amorphous 1:3:6 indium-gallium-zinc oxide, O atom (bonded to 2 Ga and 1 Zn; 3.57 Å from the defect) at interstitial H (charge -1; as H on metal; nearest metals Zn at 1.6 Å, Zn at 1.8 Å, Zn at 2.6 Å, Ga at 2.9 Å and Ga at 3.4 Å) by r²SCAN (remark: such values missed their lab check; a learned potential made the glass; usually not the lowest form at this charge; includes a lasting rearrangement of the glass) => ¹⁷O quadrupole coupling constant (C_Q) 5.51 MHz, asymmetry η_Q of the quadrupole coupling tensor 0.73
Au (gold) (space group No. 225), Cl in an interstitial position (Cl_i), lowest-energy site, Cl coordinated by 4 Au, Cl from HCl with H2 released by r²SCAN (remark: not checked against measurements; the small cell strains the interstitial, raising its energy) => solution energy without ZPE correction 3.95 eV, solution energy E_sol including zero-point energy 3.95 eV
a-SiO2 on a-InGaZnO4, O atom (bonded to 1 H at 0.96 Å, 1 Zn at 2.11 Å and 2 In at 2.16 to 2.25 Å; bonded to the added H; 2.1 Å into the amorphous InGaZnO4 from the interface) at a Ga vacancy with added 3 H (charge 0; 3.0 Å into the amorphous InGaZnO4 from the interface) in a stack by r2SCAN ΔSCF on HSE06 geometries (remark: atoms' shifts narrowly missed their lab check; one small model of the interface; includes a wider rearrangement of the stack; an unsure alignment; atoms move off their sites) => ΔE_B(O 1s) referenced to the average line position inside the a-InGaZnO4 layer without the defect 1.75 eV
near-interface Ga vacancy, Si3N4 on the polar faces of Al0.25Ga0.75N, depth 0.7 Å into Al0.25Ga0.75N from interface 1 (metal-face Al0.25Ga0.75N(0001)/Si3N4 interface), bonded to 4 N by r²SCAN (remark: one site in one model; includes a wider rearrangement of the stack; the same calculation in HSE06 missed its lab check) => U_eff (q = +1) 1.65 eV, U_eff (q = 0) -0.43 eV
ZrN (space group Fm-3m), Re migration by the interstitial mechanism by r²SCAN (remark: not checked against measurements) => barrier to long-range 3D migration 1.18 eV, dissolution energy of Re at the rate-limiting saddle point (reference: bulk rhenium) 11.23 eV
aqueous oxidation of the Si-H bond of Si(CH3)3-H (a cluster model of hydrogen-rich SiC or SiCO) by H2O2, extra explicit H2O: 3, etchant: 1 mol/L, mechanism: one-step oxidation by ωB97M-V/SMD//B3LYP-D4 (remark: this method missed its lab check; B3LYP-D4 and ωB97M-V disagree, so the saddle may be misplaced; probably too high, as this functional overestimates saddles with a long O-O bond) => gas-phase electronic contribution to the activation free energy at 25 °C 96.7 kJ/mol, ΔΔG‡_solv (continuum model, 25 °C) 28.8 kJ/mol, ZPE contribution to ΔG‡ at 25 °C -7.4 kJ/mol, ΔH‡_thermal (25 °C, excl. ZPE) 1.8 kJ/mol, −TΔS contribution to ΔG‡ at 25 °C 45.2 kJ/mol
Ni3Si (trinickel silicide) (space group No. 221), Na diffusing by the vacancy mechanism, occupying the Ni lattice site, associated with a missing Ni atom by r²SCAN (remark: not checked against measurements) => vacancy–solute binding energy, positive for attraction 0.55 eV
amorphous 2:1:3 indium-gallium-zinc oxide, Zn atom (bonded to 4 O; 2.78 Å from the defect) at interstitial H (charge -1; as a hydroxyl; nearest metals Zn at 2.2 Å, In at 2.4 Å, In at 2.6 Å, Zn at 2.7 Å and Zn at 2.8 Å) by HSE06 on r2SCAN geometries (remark: such values missed their lab check; a learned potential made the glass; it may ionize in a larger cell; metals trap two of the electrons, and in HSE06 such forms are almost never as stable as charge +1) => ⁶⁷Zn quadrupole coupling constant (C_Q) 26.9 MHz
bare Si0.5Ge0.5(100) in the p(2×2) buckled-dimer reconstruction, O atom (bonded to 2 Si of the surface; one of 3 alike) of reacted O3 (split into 3 × O (on Si)), surface concentration Γ = 0.82 nm⁻² by r2SCAN ΔSCF on r2SCAN+rVV10 geometries (remark: one random arrangement of the alloy; other products may be lower) => BE(O 1s) relative to E_vac of the surface prior to adsorption (single-line experimental calibration) 536.09 eV
Be/Ti co-doped zinc-blende AlN (4.17% Be and 4.17% Ti, as fractions of cation sites), fully relaxed, single Al44Be2Ti2N48 SQS by r2SCAN+rVV10 => cell volume divided by the number of cation sites 20.75 Å3
F⁻(aq) with NH4⁺(aq) cleaving the Si-Si bond of Si(OH)2-Si on an edge of a ten-atom silicon cluster capped with H modelling a (100) surface, 3 more waters included explicitly, 1 mol dm⁻³ etchant with its components already associated, proceeds associatively by LC-ωPBE-D3(BJ)/SMD//B3LYP-D4 (remark: this method missed its lab check; the change with temperature is unreliable) => log10 k (Eyring, per bond, k in s⁻¹, 80 °C, 1 M preassociated etchant) 3.6
Ge (space group Fd-3m), interstitial He at the perfect screw dislocation, Burgers vector 1/2⟨110⟩, line along ⟨110⟩, core structure: glide set, reconstructed with a double period, one defect per 16.1 Å of line by HSE06 on r2SCAN geometries (remark: the same calculation in r2SCAN missed its lab check in Si; the clean core has a lower form, which was corrected for; an electronic state is unsure) => defect–dislocation interaction energy at defect charge q = 0, with attraction counted as positive 0.50 eV
monoclinic HfO2 (space group P21/c), F on O's site next to In on Hf's site, on the O site with 3 Hf neighbours at a mean 2.08 Å, net spin 1 μB at charge +1 and 0 μB at charge 0 by HSE06 (remark: from an extrapolated curve; such values missed their lab check) => reorganization energy in charge state +1, from the optimized geometry of charge state 0 1.05 eV, S (q = +1, from the q = 0 geometry) 33
the reaction CH2CHCHCH2* → CH2CHCCH2* + H* on Rh(211) precovered with 5.6 O per nm², 1.07 nm² cell by harmonic transition-state theory on optB88-vdW//rev-vdW-DF2 (remark: the same calculation in rev-vdW-DF2 missed its lab check on clean surfaces' barriers; the layer rearranges into a higher form than its reference, and a lower one may exist; the search may have missed a lower arrangement of the layer; any barrier to entering the layer is left out) => log10(reaction probability per collision from the gas) at 300 °C, site blocking by the layer ignored 0.0
amorphous SiOCN containing 11 atomic percent hydrogen (modeled as Si40O40N18C10H14), reaction Si-C + HCl → Si-Cl + H-C of one molecule with one Si-C bond, local environment of one typical 2.02 Å bond: 2 O and 2 C around the attacked Si, 4 Si around the leaving C, whose remaining bonds make 100°, 110° and 122° with that bond by r2SCAN on r2SCAN+rVV10 geometries (remark: barely checked against measurements; the glass is a bond-switching model; other bonds change too; probably about 0.2 eV too low, to judge by coupled cluster on molecules; the highest of 2 saddles) => reaction barrier measured from the free molecule and the empty glass 2.04 eV, activation energy relative to the molecule's lowest-energy state next to the bond 2.17 eV
water-induced Zr–O bond scission in aqueous Zr(OH)3-OZr(OH)3 (a molecular model of ZrO2), +6 explicit H2O, pure H2O, hydrolysis by ωB97M-V/SMD//B3LYP-D4 (remark: this method missed its lab check; the metal has fewer neighbors than in many solids, so may react far more easily than its film; the metal may hold too few waters; ωB97M-V's barriers on metals are below measured ones; forms with a further bridge, which can be much lower, were left out) => gas-phase electronic contribution to the activation free energy at 25 °C 40.9 kJ/mol, ΔΔG‡_solv (continuum model, 25 °C) 4.8 kJ/mol, ZPE contribution to ΔG‡ at 25 °C -4.3 kJ/mol, ΔH‡_thermal (25 °C, excl. ZPE) -2.7 kJ/mol, −TΔS contribution to ΔG‡ at 25 °C 7.6 kJ/mol